formula  space group  method  static dielectric constant
KCr3O8  C2/m  r²SCAN+U and HSE06  7.3
Y$_2$ZnNiO$_6$  R$\bar{3}$  r²SCAN+U  27.3
xenotime ErPO$_4$  -  DFT-r2SCAN  8.4
NaCN$_2$H  Pbcm  DFT-r2SCAN  5.8